| Crystal | System | Functional | Remark | Solution energy (taking up hexagonal Nd2O3 and giving off monoclinic HfO2) [eV per Nd] |
|---|---|---|---|---|
| free-standing (101) slab of tetragonal (P42/nmc) HfO2 with 6 cation layers | indexed on a 3.6 × 3.6 × 5.2 Å cell, bare, doped with 2 Nd for Hf and 1 O vacancy per 45 Å² cell, dopants in the outermost cation layer | one-shot HSE06 on r2SCAN+rVV10 orbitals and geometries | not checked against measurements; the doped film is only metastable | -1.164 |